Computed values

| compound | symmetry | functional | hole mass (along b) [m_e] | hole mass (at 23° from the normal to the bc plane) [m_e] | hole mass (at 23° from c) [m_e] |
|---|---|---|---|---|---|
| Mg2Ge3O8 | C2/m, No. 12 | DFT-r2SCAN | 2.8 | 4.4 | 11 |